{"formula": "ZrCp(NMe2)3 adsorbed on bare GaN(10-10)", "case": "intact molecule, surface coverage 0.55 nm^-2", "xc": "r2SCAN+rVV10", "remark": "partly dissociated, with a bond stretched by over 18%", "shortest bond length between an Zr atom of the adsorbate and an N atom of the surface [angstrom]": 2.25, "shortest bond length between an N atom of the adsorbate and an Ga atom of the surface [angstrom]": 1.95, "largest Zr-N bond length change upon adsorption [angstrom]": 0.497, "largest Zr-C bond length change upon adsorption [angstrom]": 0.134, "largest C-N bond length change upon adsorption [angstrom]": 0.039}